{"compound": "the reaction Mo((CH3)3CN)2(N(CH3)2)2* → Mo((CH3)3CN)(N(CH3)2)2* + (CH3)3CN* on Si-terminated tetragonal MoSi2(112) precovered with 4.8 H per nm²", "system": "1.65 nm² cell", "method": "harmonic transition-state theory on rev-vdW-DF2", "remark": "this method missed its lab check on clean surfaces' barriers; may be too fast, as any rise to the separated fragments isn't counted", "log10 k_fwd (s⁻¹) at 200 °C": -4.5, "log10 k_fwd (s⁻¹) at 300 °C": -1.5, "log10 k_fwd (s⁻¹) at 400 °C": 0.6, "log₁₀ of the reaction probability per gas-surface collision at 300 °C, without blocking by the layer": -1.3}
{"compound": "amorphous InZnO_x (In/Zn = 5/1)", "system": "O atom (bonded to 3 In and 1 Zn; 2.78 Å from the defect) at an O vacancy holding one H (charge -1; as H on metal; the missing O was bonded to 3 In; nearest metals In at 1.7 Å, In at 2.0 Å, In at 2.3 Å, In at 2.9 Å and Zn at 3.4 Å)", "method": "HSE06 on r2SCAN geometries", "remark": "such values missed their lab check; a learned potential made the glass; the structure isn't a minimum in HSE06; it may ionize in a larger cell; metals trap two of the electrons, and in HSE06 such forms are almost never as stable as charge +1", "¹⁷O quadrupole coupling C_Q (eQV_zz/h) [MHz]": 1.74}